First-principles data

[r²SCAN+rVV10] Si(100)-(2×1), with one F on each dimer atom, etch step F2(g) → F (on a further Si and a further Si) + F (on its neighbour Si), with the surface's Si-Si parted (the first reaction of F2 near the Si-Si dimer bond of (*Si)2(*SiF)SiF), 1.18 nm² cell: zero-point correction to the adsorption energy before reaction = 0.03 eV, zero-point vibrational energy correction to the reaction energy, separated reactants to product = 0.05 eV